Computed values

We ran SOGGA on Sn_Mg (next to 10 Mg and 2 Ni) in hexagonal Mg5Ni (space group No. 189) (1 of 30 replaced) (remark: doubtful) and found that its substitution energy is -0.78 eV.
When N_C in rhombohedral YScCS (space group No. 160) (1 of 13 replaced) is calculated with DFT (r2SCAN), the substitution energy is -2.70 eV.